DFT results

Calculations on a (211)-oriented CuAl2-type Zr2Ni surface (no spin) with r2SCAN+rVV10 yield a work function of 4.00 eV.
With r2SCAN+rVV10, we obtain for a (001)-oriented CaRh2O4 surface [Pnma, No. 62] a surface energy of 1.93 J/m2.
With RPBE, we obtain for a (001)-oriented SrCu2GeS4 surface [I-42m, No. 121] (remark: relaxed again to a c axis 9% longer than its try's) an adsorption energy of H by RPBE of 0.86 eV.
With DFT-r2SCAN, we obtain for the point defect Be_i in Cd5ZnO6 [C2/m, No. 12] a volume that one added Be atom takes up of 17.5 Å³ and a change of the cell's net moment with one Be atom added of 0.00 μB.
Calculations on kappa-Co3AlC [Pm-3m] with DFT-r2SCAN yield a volume of 10.3 Å³/atom.
Calculations on the point defect Mg_i in zinc orthotitanate [P4322, No. 95] with r2SCAN, against HSE06's band edges yield a defect's deepest level, from the nearer band edge of 0.62 eV.
With r2SCAN+rVV10, we obtain for YSc2Sb [P42/n, No. 86] a mean surface energy of the equilibrium shape of 1.20 J/m², a share of the equilibrium shape on its main form of face of 16 %, a flatness of the equilibrium shape of 1, an elongation of the equilibrium shape of 1.03, a sphericity of the equilibrium shape of 0.97 and a formation energy of a 5 nm particle of -0.417 eV per atom.
Calculations on Li24Nb7VO32 [R3m, No. 160] with DFT-HSE06 yield a theoretical band gap of 4.51 eV.